DFT results

cubic gallium arsenide, vacancy-Zn pair (V(As)–Zn(Ga)), charge -1, spin 1/2, about Cs symmetry, nucleus: As with 4 Ga at 2.45 to 2.49 Å, 2.49 Å from the atom with the most spin by DD-PBE0 on HSE06 geometries (remark: this charge is never the stable one) -> arsenic-75 quadrupolar coupling constant C_Q 24.5 MHz, atomic spin population (Voronoi partitioning) 0.054 electrons